1. GaAl4AsSb4(11-20) slab (R3m), film 6.4 angstroms in thickness: vdW-DF-cx (remark: doubtful: it includes the strain energy of another functional's geometry) surface formation energy 0.72 J m⁻²
2. Mg2ScPd2(10-10) slab (P-3m1), film 11.7 angstroms in thickness: HISS (remark: doubtful: it includes the strain energy of another functional's geometry) surface formation energy 1.21 J m⁻²